Simulation summary

Q: What does r2SCAN meta-GGA give for diamond (Fd-3m structure) in which thallium substitutes for 1.56% of the carbon atoms (2.8×10²¹ impurities per cubic centimeter) (neutral dopants in a periodic supercell, undoped r2SCAN lattice parameters, without SOC) (remark: not checked against measurements; the valence band edge is ill-defined)?
A: The calculated mean energy of the second-lowest minority-spin impurity band in the gap (above the valence band edge) is 1.24 eV, the calculated bottom of the second-lowest minority-spin impurity band in the gap (above the valence band edge) is 1.09 eV, the calculated top of the second-lowest minority-spin impurity band in the gap (above the valence band edge) is 1.53 eV, the filling of the second-lowest minority-spin impurity band in the gap is 52 %, the share on Tl of the second-lowest minority-spin impurity band in the gap is 26 % and the share on Tl's neighbors of the second-lowest minority-spin impurity band in the gap is 36 %.

Q: What does optB88-vdW//rev-vdW-DF2 give for the reaction Ru(dmbd)(CO)3* → Ru(CH3C(CH2)C(CH2)CH2)(CO)3* + H* on Al-terminated RuAl(100) precovered with 1.9 CH3CH(CH2)CH3 per nm² (1.61 nm² cell, dmbd: 2,3-dimethylbutadiene) (remark: the same calculation in rev-vdW-DF2 missed its lab check on clean surfaces' barriers; DFT didn't follow the whole path; it binds differently on the clean surface)?
A: The energy of the transition state less that on the clean surface, both relative to the gas is 0.32 eV.

Task: estimate the r2SCAN meta-GGA result for an O atom (bonded to 2 In and 1 Zn; to 3 In and 1 Zn without the defect; 1.90 Å from the defect) at an O vacancy holding one H (charge +1; as H on metal; the missing O was bonded to 3 In and 1 Zn; nearest metals In at 2.3 Å, In at 2.4 Å, In at 2.4 Å, Zn at 2.7 Å and In at 2.9 Å) in In-Zn-O in the amorphous phase (In:Zn at. ratio 2:1) (remark: such values missed their lab check; a learned potential made the glass; the structure isn't a minimum in HSE06; includes a lasting rearrangement of the glass).
Answer: quadrupole coupling C_Q of ¹⁷O 5.38 MHz and field-gradient asymmetry η 0.83

Task: estimate the ωB97M-V/C-PCM//B3LYP-D4 result for aqueous OH⁻ attack on the Si-H bond of SiH2(SiH3)-H, a cluster model of silicon, in the presence of N(CH3)4⁺ (associative route in 1 M pre-associated etchant with 3 extra explicit solvent waters) (remark: this method missed its lab check).
Answer: Gibbs energy barrier at 25 °C (largest rise from the reactants or any minimum reached first) 63.8 kJ/mol and log10 of the Eyring rate per bond in s⁻¹ (25 °C, 1 mol/L of preassociated etchant) 1.6

Task: estimate the optB88-vdW on rev-vdW-DF2 geometries result for an ordered monolayer of the carboxylic acid C13H26O2 (R-COOH → RCOO* + ½ H2, R = dodecyl) on bare WC(0001), ending in W (coverage 3.9 molecules nm⁻², 2 per surface cell) (remark: not checked against measurements; noisy by about 0.05 eV).
Answer: work function of the uncoated surface 5.10 eV

Q: What does r2SCAN meta-GGA give for Ni replacing Si (Ni_Si) in sinoite (disilicon dinitride oxide) (μ_tot(q = -1) = 3 μB, μ_tot(q = -2) = 2 μB) (remark: this method missed its lab check)?
A: The transition level above valence band (-1/-2) is 3.06 eV and the transition level below conduction band (-1/-2) is 2.57 eV.

Task: estimate the r2SCAN+rVV10 result for a short-circuited Rh(111)/Hf0.5Zr0.5O2(111)/Rh(111) capacitor with the film in the ferroelectric Pca2_1 phase (6 cation planes thick, ordered alloy, fcc Rh strained to fit the film, abrupt single-domain model, polarization counted from cubic fluorite, with 1/2 N added for each outermost cation at its top interface, polarized away from the top interface) (remark: not checked against measurements).
Answer: out-of-plane electric field in the film (negative if it opposes the polarization) -3.2 MV/cm

Task: estimate the binary-encounter-Bethe (BEB) theory on G0W0 levels//ωB97X-D3(BJ) result for gaseous TeH (name: tellurium monohydride) (remark: not checked against measurements).
Answer: total electron-impact ionization cross section at 70 eV 6.01 Å², total electron-impact ionization cross section at 100 eV 5.37 Å², total electron-impact ionization cross section at 200 eV 3.78 Å², total electron-impact ionization cross section at 500 eV 2.03 Å² and total electron-impact ionization cross section at 1000 eV 1.18 Å²

Q: What does DD-RSH-CAM give for vanadium (V, which isn't a vacancy) on Al's site in CuAu-ordered GaAlAs2 (P-4m2) (an ordered alloy)?
A: The distance from the V atom to its nearest neighbour, As (charge 0) is 2.48 Å, the displacement of the V atom from the lattice site (charge 0) is 0.02 Å, the distance from the V atom to its nearest neighbour, As (charge -1) is 2.53 Å and the displacement of the V atom from the lattice site (charge -1) is 0.15 Å.

Task: estimate the G0W0@ωB97X-D3(BJ)//ωB97X-D3(BJ) result for gaseous In(OiPr)3 (name: triisopropoxoindium) (remark: not checked against measurements).
Answer: binding energy of occupied level 14 (counted from the highest, with levels of like energy grouped) 18.9 eV, binding energy of occupied level 15 (counted from the highest, with levels of like energy grouped) 19.3 eV, binding energy of occupied level 16 (counted from the highest, with levels of like energy grouped) 22.4 eV, binding energy of occupied level 17 (counted from the highest, with levels of like energy grouped) 23.7 eV, binding energy of occupied level 18 (counted from the highest, with levels of like energy grouped) 24.0 eV and binding energy of occupied level 19 (counted from the highest, with levels of like energy grouped) 24.8 eV

Q: What does PBEsol (partly with r2SCAN force constants) + T-matrix and Boltzmann transport give for K on In's site in ZnInGaO4 (R3m) (ordered model, charge -2, no free-carrier scattering, 1e20 defects/cm³) (remark: the same calculation in r2SCAN missed its lab check on dopants that give free carriers; the defect's scattering is probably a little low; the real, disordered material conducts heat much less well)?
A: The mean phonon-defect scattering rate (0.5 THz) is 0.038 ns⁻¹, the mean phonon-defect scattering rate (1 THz) is 0.51 ns⁻¹, the mean phonon-defect scattering rate (1.5 THz) is 2.3 ns⁻¹, the mean phonon-defect scattering rate (2 THz) is 16 ns⁻¹, the mean phonon-defect scattering rate (3 THz) is 43 ns⁻¹ and the mean phonon-defect scattering rate (4 THz) is 48 ns⁻¹.

Q: What does rev-vdW-DF2 give for an adlayer of atomic Si on Al/Cu-terminated θ-CuAl2(101) (cell cross-section 1.41 nm^2) (remark: not checked against measurements; lies above a mixture of thinner and denser layers in rev-vdW-DF2)?
A: The mean formation energy per adsorbate (10.7 per nm², against SiH4(g) and H2(g)) is -0.05 eV.

Task: estimate the r2SCAN on HSE06 geometries result for a pair made of C replacing Si and Ge replacing Si (C_Si–Ge_Si) in beta-trisilicon tetranitride (P63/m) (charge +1, spin 1/2, about C1 symmetry, nucleus: N with 2 Si at 1.73 to 1.74 Å and 1 Ge at 1.82 Å, 2.74 Å from the atom with the most spin) (remark: in a test radical the isotropic part was over 25% off the all-electron value).
Answer: isotropic ¹⁴N hyperfine coupling a 10.6 MHz and axial ¹⁴N hyperfine coupling b (A∥ = a + 2b) 5.27 MHz

Q: What does binary-encounter-Bethe (BEB) theory on G0W0 levels//ωB97X-D3(BJ) give for gaseous Si(nPr)(OMe)2 (name: dimethoxo(propyl)silicon) (remark: not checked against measurements)?
A: The total electron-impact ionization cross section at 50 eV is 20.4 Å², the total electron-impact ionization cross section at 70 eV is 21.8 Å², the total electron-impact ionization cross section at 100 eV is 21.3 Å², the total electron-impact ionization cross section at 200 eV is 17.0 Å², the total electron-impact ionization cross section at 500 eV is 9.99 Å² and the total electron-impact ionization cross section at 1000 eV is 6.06 Å².

Q: What does HSE06 hybrid DFT give for interstitial H near the interface of Al2O3 on cation-terminated In0.5Ga0.5As(001) (4.4 Å into the amorphous Al2O3 from interface 1, the upper cation-terminated (001) face of In0.5Ga0.5As against Al2O3, bonded to 1 O at charge +1, bonded to 1 Al at charge -1) (remark: one site in one model)?
A: The net spin moment (charge state -1) is 0.00 μB, the length of the H atom's shortest bond, to Al (charge state -1) is 1.587 Å and the intrinsic atomic orbital (IAO) charge of the H atom (charge state -1) is -0.23 e.

Q: What does rev-vdW-DF2 give for CH3 on Al-terminated Al3Ti(110) with 17.1 preadsorbed Al atoms per nm² (cell cross-section 1.4 nm^2) (remark: this method missed its lab check on clean surfaces)?
A: The adsorption energy (negative if bound) is -1.99 eV and the change in adsorption energy from the clean surface (positive if weaker) is -0.06 eV.